Calculated properties

RhPd3B2 [Pm] was studied in DFT-r2SCAN, where its volume per atom equals 12.5 Å³/atom. Within r2SCAN+rVV10, Bi3MnSe6 [R3] is found to have a Mn-site μ_spin magnitude (incl. SOC) of 3.96 Bohr magnetons and a total spin mag. moment incl. SO coupling of 3.97 μB per formula unit. Within DFT-r2SCAN, Li3SmSb2 [P-3m1] is found to have a formation enthalpy of -0.99 eV atom⁻¹. YZr5 [Cm] was studied in DFT-r2SCAN, where its spectral reflectance R(λ) at 450 nm equals 62 %, its spectral reflectance R(λ) at 550 nm equals 62 %, its spectral reflectance R(λ) at 633 nm equals 61 % and its spectral reflectance R(λ) at 650 nm equals 61 %. Within DFT-r2SCAN, Rh2ZnB [R3m] is found to have an imaginary dielectric function ε_2 (interband only) at 3 eV of 11 and an imaginary dielectric function ε_2 (interband only) at 5 eV of 11. Within r2SCAN+rVV10, Rb2VSe5 [C2] is found to have a mean Rb Bader volume of 29.5 Å³, a mean V Bader volume of 11.0 Å³ and a mean Se Bader volume of 36.8 Å³. Within r2SCAN+rVV10, CsInGa2Cl8 [P-3] is found to have an electron effective mass in the ab plane of 0.59 m_0 and an electron m* (∥ c) of 0.62 m_0. Within r2SCAN+U, spinel cobaltosic oxide is found to have a V_zz(O) of -0.40 ×10²¹ V/m², an asymmetry parameter of the electric field gradient at O of 0.17, an O quadrupolar coupling magnitude of 0.250 MHz and a highest ν_NQR(O) of 0.074 MHz. Tl2InSe3 [C2/c] was studied in r2SCAN+rVV10, where its mean Tl Bader volume equals 27.0 Å³, its mean In Bader volume equals 18.7 Å³ and its mean Se Bader volume equals 30.3 Å³. Cs2KAg2Br7 [I4/mmm] was studied in r2SCAN+rVV10, where its number of 4p electrons per bromine atom in filled states equals 5.6 and its Br 4p-band center vs. E_F (occupied states) equals -1.95 eV. Within DFT-r2SCAN, BaIrGe [P213] is found to have a volume per atom of 25.7 Å³/atom. CaLaNi2In4 [Amm2] was studied in DFT-r2SCAN, where its absorption cross section per unit volume of a small sphere in water from 400 to 700 nm equals 15 μm²/μm³ and its absorption cross section per unit volume of a small sphere in water from 700 to 1350 nm equals 6.2 μm²/μm³.